According to r2SCAN, GaIn2Te3 (P-3m1) (+2% (0001) biaxial strain, out-of-plane dimension fixed) has a mean nearest-neighbor separation of 3.088 angstrom, a minimum first-shell distance around In of 3.074 angstrom and a maximum first-shell bond length around indium of 3.148 angstrom.
At the r2SCAN level, SrBePH (P3m1) (on the lattice of CaBePH) shows a mean nearest-neighbor separation of 1.829 angstrom and an average distance from the Sr site to its 3 nearest neighbors of 2.238 angstrom.
At the r2SCAN level, GaAlNAs (P-4m2) (on the lattice of GaAlNP) shows a mean nearest-neighbor separation of 2.064 angstrom and an average distance from the As site to its 4 nearest neighbors of 2.324 angstrom.
At the r2SCAN level, PtNi (P4/mmm) (in the unit cell of RuPt) shows a mean nearest-neighbor separation of 2.715 angstrom and an average distance from the Ni site to its 12 nearest neighbors of 2.728 angstrom.
According to r2SCAN, HgPdTl2Br6 (C2/m) (in the unit cell of Tl2PdHgCl6) has a mean nearest-neighbor separation of 2.617 angstrom and a mean first-shell distance at the Br site of 2.452 angstrom.
At the r2SCAN level, Al2Ru2La (I4/mmm) (in the unit cell of LaRu2Ga2) shows a mean nearest-neighbor separation of 2.599 angstrom and an average distance from the Al site to its 5 nearest neighbors of 2.503 angstrom.
According to r2SCAN, CsCl-type AlCo (+3% (111) biaxial strain, out-of-plane dimension fixed) has a mean nearest-neighbor separation of 2.445 angstrom, a minimum first-shell distance around Co of 2.445 angstrom and a maximum first-shell bond length around cobalt of 2.510 angstrom.
At the r2SCAN level, Ga6N5P (P31m) (in the unit cell of Al6N5P) shows a mean nearest-neighbor separation of 1.933 angstrom and a mean first-shell distance at the Ga site of 1.924 angstrom.